First-principles data

Within r2SCAN+DMFT at 600 K with a fixed double counting, paramagnetic, with an assumed rate for phonons, Na4Ca4Mn8Sn3Sb5 [Pmm2] is found to have a paramagnetic-state thermoelectric power at 600 K from dynamical mean-field theory of -33 μV K⁻¹.